Simulation summary

Crystal, Space group, Method, Remark, Result
Hf-Ru-Zn compound Hf₂RuZn, #225, r2SCAN meta-GGA, -, cell volume per atom 17.4 Å³ per atom
amorphous B2Hf2O7 on GaN, -, r2SCAN with hybrid band edges, a learned potential made the glass, VBO (GaN relative to B₂Hf₂O₇) 1.37 eV
cubic NaF(100) grown on cubic Rb₂TeCl₆(100), -, r2SCAN+rVV10 with HSE06 band edges, -, VBO (NaF relative to Rb₂TeCl₆) -2.79 eV; CBO (NaF relative to Rb₂TeCl₆) 2.97 eV
hexagonal NiSb(101̄0)/cubic SrO(100), -, r2SCAN+rVV10 with HSE06 band edges, this method failed a lab check: a barrier's change between two metals on one substrate, n-type SBH 3.55 eV; p-type SBH 1.22 eV
Fm-3m CaF2(110) on P21/m HfSe3(001), -, r2SCAN+rVV10, -, ideal work of separation (W_sep) 0.330 J m-2; shortest nearest-neighbor distance across the interface 3.16 Å; interface dipole Δ 0.0555 eV
WS₂/HfS₂ van der Waals heterostructure, -, r2SCAN+rVV10 with HSE06 band edges, -, CBO (WS₂ relative to HfS₂) 1.06 eV
tetragonal WO₃(001) grown on rhombohedral SbI₃(101̄1), -, r2SCAN+rVV10 with HSE06 band edges, -, VBO (WO₃ relative to SbI₃) -1.94 eV; CBO (WO₃ relative to SbI₃) -2.47 eV
SrSnO₃/BiInO₃ heterojunction (substrate: LaInO₃(001)), -, a dielectric-dependent hybrid + spin-orbit coupling, -, VBO (SrSnO₃ relative to BiInO₃) -1.24 eV; calculated band gap Eg of SrSnO₃ 3.94 eV; calculated band gap Eg of BiInO₃ 3.38 eV
orthorhombic ZrSi₂(010)/orthorhombic CaMnO₃(010) stack, -, r2SCAN+rVV10, this method failed a lab check: work of separation, ideal work of separation (W_sep) 5.25 J m-2
cubic ZrRu(110)/cubic CaO(100) stack, -, r2SCAN+rVV10, -, shortest nearest-neighbor distance across the interface 2.27 Å; interface dipole Δ 2.95 eV
hexagonal Hf(101̄0)/hexagonal GaN(101̄0) stack, -, r2SCAN+rVV10, this method failed a lab check: work of separation, ideal work of separation (W_sep) 4.22 J m-2
AlGaN (25% Al)/InGaN (18.75% In) heterojunction (substrate: ZnO(101̄0)), -, HSE06 + spin-orbit coupling, this method failed a lab check: barrier for holes, VBO (Al₀.₂₅Ga₀.₇₅N relative to In₀.₁₈₇₅Ga₀.₈₁₂₅N) -0.319 eV
Ge/Si0.4375Ge0.5625 on Si0.4375Ge0.5625(110), -, HSE06 + spin-orbit coupling, -, CBO (Si₀.₄₃₇₅Ge₀.₅₆₂₅ relative to Ge) -0.0614 eV; VBO (Ge relative to Si₀.₄₃₇₅Ge₀.₅₆₂₅) 0.464 eV; calculated band gap Eg of Ge 0.578 eV; calculated band gap Eg of Si₀.₄₃₇₅Ge₀.₅₆₂₅ 0.981 eV
"Fm-3m LiBr(100) on P63/mmc TlInS2(10-10), fit 2", -, r2SCAN+rVV10 with HSE06 band edges, -, VBO (LiBr relative to TlInS₂) -1.46 eV; CBO (LiBr relative to TlInS₂) 3.89 eV
hexagonal MoTe₂(0001)/cubic Be₂C(111) stack, -, r2SCAN+rVV10, -, ideal work of separation (W_sep) 0.410 J m-2; shortest nearest-neighbor distance across the interface 3.18 Å; interface dipole Δ 0.596 eV
hexagonal Os(101̄1)/4H SiC(112̄0) stack, -, r2SCAN+rVV10, this method failed a lab check: work of separation, ideal work of separation (W_sep) 4.33 J m-2
cubic CeO₂(110)/cubic LaAlO₃(110) stack, -, r2SCAN+rVV10, -, ideal work of separation (W_sep) 1.42 J m-2; shortest nearest-neighbor distance across the interface 2.27 Å; interface dipole Δ -1.78 eV
Pm-3m CsPbBr3(100) on Fm-3m PbS(100), -, r2SCAN+rVV10 with HSE06 band edges, -, VBO (CsPbBr₃ relative to PbS) -0.0532 eV; CBO (CsPbBr₃ relative to PbS) 0.526 eV
Fm-3m Li2S(111) on Cmcm Ta3N5(001), -, r2SCAN+rVV10, -, ideal work of separation (W_sep) 1.29 J m-2; shortest nearest-neighbor distance across the interface 1.97 Å; interface dipole Δ -1.24 eV
"cubic PbTe(100) grown on tetragonal BaHBr(001), fit 2", -, r2SCAN+rVV10 with HSE06 band edges, -, VBO (PbTe relative to BaHBr) 1.73 eV; CBO (PbTe relative to BaHBr) -1.96 eV
lutetium scandate (LuScO₃), #185, r2SCAN meta-GGA, -, ε_elec from r2SCAN 4.05
hexagonal K₃Sb(0001) grown on cubic LiI(100), -, r2SCAN+rVV10 with HSE06 band edges, -, VBO (K₃Sb relative to LiI) 3.70 eV; CBO (K₃Sb relative to LiI) -0.399 eV
InGaAs (93.75% In)/Al₀.₃₁₂₅Ga₀.₆₈₇₅P₀.₁₂₅Sb₀.₈₇₅ heterojunction (substrate: InP(001)), -, HSE06 + spin-orbit coupling, -, CBO (Al₀.₃₁₂₅Ga₀.₆₈₇₅P₀.₁₂₅Sb₀.₈₇₅ relative to In₀.₉₃₇₅Ga₀.₀₆₂₅As) 1.10 eV; VBO (In₀.₉₃₇₅Ga₀.₀₆₂₅As relative to Al₀.₃₁₂₅Ga₀.₆₈₇₅P₀.₁₂₅Sb₀.₈₇₅) -0.466 eV; calculated band gap Eg of In₀.₉₃₇₅Ga₀.₀₆₂₅As 0.346 eV; calculated band gap Eg of Al₀.₃₁₂₅Ga₀.₆₈₇₅P₀.₁₂₅Sb₀.₈₇₅ 0.983 eV
cubic ScSe(100)/cubic MgO(100), -, r2SCAN+rVV10 with HSE06 band edges, this method failed a lab check: a barrier's change between two metals on one substrate, n-type SBH 3.70 eV; p-type SBH 2.99 eV